Calculated properties

* film of Pd(001) on O-terminated delafossite-type PtCoO2(0001): r2SCAN+rVV10 work of separation W_sep 2.44 J m-2, work of adhesion Wad (at most 2γ_metal) 2.44 J m-2, Young contact angle θY 81 degrees, interface spacing 2.00 angstrom
* LiGa(110)/HfSiO4(100): r2SCAN+rVV10 (remark: this method failed a lab check: work of separation) work of separation W_sep 1.05 J m-2
* In0.3125Al0.6875As0.5625Sb0.4375–InAs0.375P0.5Sb0.125 heterointerface, coherently strained to (001)-oriented GaSb: HSE06 + SOC conduction band offset (InAs0.375P0.5Sb0.125 relative to In0.3125Al0.6875As0.5625Sb0.4375) -0.804 eV, valence band offset (In0.3125Al0.6875As0.5625Sb0.4375 relative to InAs0.375P0.5Sb0.125) 0.154 eV, theoretical bandgap of In0.3125Al0.6875As0.5625Sb0.4375 1.186 eV, theoretical bandgap of InAs0.375P0.5Sb0.125 0.535 eV
* VSi2/Si(110) metal-semiconductor junction, with Sc segregation: r2SCAN with HSE06 band edges (remark: this method failed its lab check) electron barrier height 0.30 eV, hole barrier height 0.82 eV